Calculated properties

When Mo and Ru on each other's sites in MoRu7 in P-6m2 (charge: 0) is calculated with r²SCAN, the antisite pair formation energy (nearby sites) is 0.15 eV. We ran HSE on the (110) facet of GaIrS in No. 31 (terminated by GaS over Ir, from the bulk band edges) and found that its ionisation energy is 5.35 eV. When S vacancy in HP2-SiS2 in P21/c (site 4e at 0.41 0.14 0.58) is calculated with r2SCAN with HSE06 band edges, the free-to-bound emission linewidth at room temperature (hole capture in charge state -1) is 0.51 eV. When the (100) facet of CuAu-I InAlAs2 (terminated by InAs over AlAs, from the bulk band edges) is calculated with r2SCAN+rVV10, the E_vac − E_CBM is 3.99 eV.